Computed values

Calculations on the (010) surface plane of IrPtSi2 (P2_1/m, no. 11) (3.6 Å thick film) with PET-MAD-S 1.6 (machine-learned potential) yield an E_surf of 1.47 J m-2.